Computed values

[r2SCAN, harmonic] Hf3GeO8 (I-42m): lowest Γ-point optical phonon frequency (r2SCAN, negative if imaginary) = 89 cm^-1, highest q = 0 phonon frequency from the analytic part of the r2SCAN dynamical matrix = 772 cm^-1, lowest r2SCAN vibrational frequency among modes that double the unit cell (negative for an imaginary mode) = 27 cm^-1, most negative vibrational frequency with the r2SCAN meta-GGA (0 if all frequencies are real) = 0 cm^-1, upper limit of the r2SCAN phonon spectrum = 805 cm^-1, avg. phonon freq. (DFT, r2SCAN) = 387 cm^-1
[r2SCAN meta-GGA] (11-20) LaMg6Zn4 surface (P-6m2): work function Φ = 3.42 eV
[r2SCAN meta-GGA] Hf7IrO16 (P1): modulus of rigidity (G) = 70 GPa, Young's modulus (Y) = 169 GPa
[r2SCAN meta-GGA] (010) NaHoGeO4 surface (Pnma): specific surface energy = 0.99 J m-2
[r2SCAN+rVV10] (111) Ag3BiSe4 surface (C2/m): specific surface energy = 0.58 J m-2
[r2SCAN meta-GGA] Ti2Ni3Si (P63/mmc), (11-23) surface: specific surface energy = 2.43 J m-2
[r2SCAN meta-GGA] YWN2 (P-1): surface energy weighted by Wulff facet area fractions = 1.28 J m-2, Wulff area ratio A_{hkl}/A_total for the dominant form = 32 %, flatness of the Wulff construction = 1.063, elongation ratio of the Wulff shape = 1.2, sphericity of the equilibrium crystal shape = 0.84, formation energy at a particle size of 5 nm = -0.934 eV atom⁻¹
[r2SCAN meta-GGA] Sc2OsCd (Fm-3m): calculated density = 8.81 g/cm³, energy relative to competing phases = 110 meV/atom, atomization energy per atom = 4.69 eV atom⁻¹, DOS at the Fermi level = 0.44 per eV per atom